{"formula": "monoclinic ZrO2", "case": "Co replacing Zr (Co_Zr), spin magnetic moments of 5 and 4 μB in charge states 0 and -1, respectively", "xc": "HISS", "remark": "from an extrapolated curve; such barriers missed their lab check, and real ones can be far lower", "height of the crossing point above the initial-state minimum in the configuration coordinate diagram, electron capture at q = 0 [eV]": 2.42}
{"formula": "baddeleyite-type HfO2", "case": "S replacing O (S_O), O site surrounded by 3 Hf atoms averaging 2.08 Å away, m_tot(q = +8) = 0 μB, m_tot(q = +7) = 1 μB", "xc": "DD-r2SCAN", "remark": "it has rearranged away from the named sites; the same atoms are lower as another defect; one charge is never the lowest (negative U); an unsure charge correction; the carrier changes its orbital on the way; one vibration describes it poorly; the host also self-traps holes; such barriers missed their lab check, and real ones can be far lower", "Eb,p (classical, CC diagram, q = +7 before capture) [eV]": 0.30, "non-radiative hole-capture barrier by Marcus theory, starting from charge state +7 [eV]": 0.12}
{"formula": "beta-Si3N4", "case": "Au replacing Si (Au_Si), total spin moment of 0 μB in the -1 charge state and 1 μB in the -2 charge state, with a metastable structure in the -2 charge state", "xc": "HISS", "remark": "the spin is unsure; a lower electronic state was found; such barriers missed their lab check, and real ones can be far lower", "Eb,p (classical, CC diagram, q = -2 before capture) [eV]": 2.12, "non-radiative hole-capture barrier by Marcus theory, starting from charge state -2 [eV]": 0.94}
{"formula": "Si-I", "case": "N at a substitutional site (N_Si), spin magnetic moments of 1 and 0 μB in charge states 0 and -1, respectively", "xc": "HISS", "remark": "such barriers missed their lab check, and real ones can be far lower", "height of the crossing point above the initial-state minimum in the configuration coordinate diagram, electron capture at q = 0 [eV]": 0.00, "electron capture barrier from Marcus theory (initial charge state 0) [eV]": 0.00, "non-radiative hole-capture barrier by Marcus theory, starting from charge state -1 [eV]": 1.02}
{"formula": "α-quartz SiO2", "sg": "P3221, No. 154", "case": "native Si interstitial (Si_i), total spin moment of 0 μB in the +2 charge state and 1 μB in the +1 charge state, with a metastable structure in the +1 charge state", "xc": "DD-r2SCAN", "remark": "one vibration describes it poorly; such barriers missed their lab check, and real ones can be far lower", "height of the crossing point above the initial-state minimum in the configuration coordinate diagram, electron capture at q = +2 [eV]": 1.57, "electron capture barrier from Marcus theory (initial charge state +2) [eV]": 0.78}
{"formula": "4H-SiC", "case": "vacancy-Mg pair (Va_C–Mg_Si), C at the h site, Si at the k site, total moment 1 μB for q = -1 and 0 μB for q = -2, metastable geometry for q = -1", "xc": "DD-r2SCAN", "remark": "such barriers missed their lab check, and real ones can be far lower", "height of the crossing point above the initial-state minimum in the configuration coordinate diagram, electron capture at q = -1 [eV]": 0.00, "electron capture barrier from Marcus theory (initial charge state -1) [eV]": 0.00}
{"formula": "ZnGaInO4", "sg": "P2/m, No. 10", "case": "Mn replacing Ga (Mn_Ga), ordered cations, spin moment of 3 μB in the +1 charge state and 4 μB in the 0 charge state", "xc": "DFT (r2SCAN)", "remark": "such barriers missed their lab check, and real ones can be far lower", "height of the crossing point above the initial-state minimum in the configuration coordinate diagram, electron capture at q = +1 [eV]": 0.00}
{"formula": "ordered Hf0.5Zr0.5O2", "sg": "Pc, No. 7", "case": "Ga replacing Hf (Ga_Hf), total spin moment of 2 μB in the +1 charge state and 1 μB in the 0 charge state, with a metastable structure in the 0 charge state", "xc": "HISS", "remark": "the same atoms are lower as another defect; the host also self-traps holes; such barriers missed their lab check, and real ones can be far lower", "Eb,p (classical, CC diagram, q = 0 before capture) [eV]": 0.01, "non-radiative hole-capture barrier by Marcus theory, starting from charge state 0 [eV]": 0.01}
{"formula": "hexagonal GaN", "case": "H-Ge pair (H_i–Ge_Ga), total spin moment of 0 μB in the +2 charge state and 1 μB in the +1 charge state, with a metastable structure in the +2 charge state", "xc": "hybrid DFT (HSE06)", "remark": "one charge is never the lowest (negative U); the pair isn't bound at some charges; such barriers missed their lab check, and real ones can be far lower", "Eb,p (classical, CC diagram, q = +1 before capture) [eV]": 0.45}
{"formula": "wurtzite ZnO", "sg": "P63mc, No. 186", "case": "Rh replacing Zn (Rh_Zn), spin magnetic moments of 2 and 3 μB in charge states +1 and 0, respectively", "xc": "DD-r2SCAN", "remark": "a lower electronic state was found; one vibration describes it poorly; such barriers missed their lab check, and real ones can be far lower", "height of the crossing point above the initial-state minimum in the configuration coordinate diagram, electron capture at q = +1 [eV]": 0.05, "electron capture barrier from Marcus theory (initial charge state +1) [eV]": 0.00, "Eb,p (classical, CC diagram, q = 0 before capture) [eV]": 0.09, "non-radiative hole-capture barrier by Marcus theory, starting from charge state 0 [eV]": 0.00}
{"formula": "bixbyite In2O3", "sg": "Ia-3", "case": "Li on In's site, on the In site with 6 O neighbours at a mean 2.19 Å, net spin 1 μB at charge -1 and 0 μB at charge -2", "xc": "HISS", "remark": "one charge is never the lowest (negative U); the host also self-traps holes; from an extrapolated curve; such barriers missed their lab check, and real ones can be far lower", "Eb,p (classical, CC diagram, q = -2 before capture) [eV]": 0.10}
{"formula": "zinc-blende Si0.5Ge0.5", "sg": "F-43m, No. 216", "case": "vacancy-B pair (Va_Ge–B_Si), chemically ordered alloy, total spin moment of 0 μ_B in the -1 charge state and 1 μ_B in the -2 charge state", "xc": "DD-r2SCAN", "remark": "the same atoms are lower as another defect; the spin is unsure; the pair isn't bound at some charges; the carrier changes its orbital on the way; such barriers missed their lab check, and real ones can be far lower", "height of the crossing point above the initial-state minimum in the configuration coordinate diagram, electron capture at q = -1 [eV]": 0.00, "electron capture barrier from Marcus theory (initial charge state -1) [eV]": 0.00}